[r²SCAN] ZrSnS2Se2 (No. 6) (remark: doubtful: it includes the strain energy of another functional's geometry): ΔHf = -1.0 eV atom⁻¹
[LDA] ScAlN2 (P-4m2): volume = 12 Å3/atom